Crystal	Symmetry	Functional	Result
Be(IO3)2	C2/c	r²SCAN+rVV10	mean Bader basin volume V_Bader of Be 1.4 Å³; mean Bader basin volume V_Bader of I 17.0 Å³; mean Bader basin volume V_Bader of O 16.0 Å³
Cu2O(SeO3)	P213	r²SCAN+U	mean Bader basin volume V_Bader of Cu 10.9 Å³; mean Bader basin volume V_Bader of Se 15.2 Å³; mean Bader basin volume V_Bader of O 13.0 Å³
KTl2OsBr8	P2/m	r²SCAN+rVV10	mean Bader basin volume V_Bader of K 22.8 Å³; mean Bader basin volume V_Bader of Tl 30.0 Å³; mean Bader basin volume V_Bader of Os 15.2 Å³; mean Bader basin volume V_Bader of Br 36.4 Å³
V3Mo(PO4)6	P1	r²SCAN+U	mean Bader basin volume V_Bader of Mo 10.4 Å³; mean Bader basin volume V_Bader of V 6.3 Å³; mean Bader basin volume V_Bader of P 2.8 Å³; mean Bader basin volume V_Bader of O 15.6 Å³
SiTe3	Pnma	r²SCAN+rVV10	mean Bader basin volume V_Bader of Si 15.9 Å³; mean Bader basin volume V_Bader of Te 39.1 Å³
Fe3Ir2Pd	P4/mmm	DFT-r2SCAN	mean Bader basin volume V_Bader of Fe 9.9 Å³; mean Bader basin volume V_Bader of Ir 17.3 Å³; mean Bader basin volume V_Bader of Pd 16.6 Å³
ScAu6Zn8	R-3	DFT-r2SCAN	mean Bader basin volume V_Bader of Sc 10.8 Å³; mean Bader basin volume V_Bader of Au 23.3 Å³; mean Bader basin volume V_Bader of Zn 14.4 Å³
NbMnSi	P-62m	DFT-r2SCAN	mean Bader basin volume V_Bader of Nb 14.5 Å³; mean Bader basin volume V_Bader of Mn 12.1 Å³; mean Bader basin volume V_Bader of Si 16.5 Å³
C12H7Cl4NO2S	P-1	r²SCAN+rVV10	mean Bader basin volume V_Bader of C 10.1 Å³; mean Bader basin volume V_Bader of H 5.6 Å³; mean Bader basin volume V_Bader of O 17.5 Å³; mean Bader basin volume V_Bader of N 13.2 Å³; mean Bader basin volume V_Bader of S 5.6 Å³; mean Bader basin volume V_Bader of Cl 30.0 Å³
FrBS2	R-3c	r²SCAN+rVV10	mean Bader basin volume V_Bader of Fr 44.2 Å³; mean Bader basin volume V_Bader of B 4.9 Å³; mean Bader basin volume V_Bader of S 36.8 Å³
MnAs2	C2/m	DFT-r2SCAN	mean Bader basin volume V_Bader of Mn 10.9 Å³; mean Bader basin volume V_Bader of As 20.0 Å³
NH4PO2N2H4	P21/c	r²SCAN+rVV10	mean Bader basin volume V_Bader of P 3.2 Å³; mean Bader basin volume V_Bader of O 17.4 Å³; mean Bader basin volume V_Bader of N 17.9 Å³; mean Bader basin volume V_Bader of H 2.9 Å³